Computed values

[CrBr(H<sub>2</sub>O)<sub>5</sub>]2+ in water, spin-3/2 octahedral complex by B3LYP-D4/C-PCM with 12 explicit outer waters => mean bond length from Cr to Br 2.523 Å, mean bond length from Cr to water 2.007 Å, number of hydrogen bonds donated to the outer waters 10, number of hydrogen bonds accepted from the outer waters 2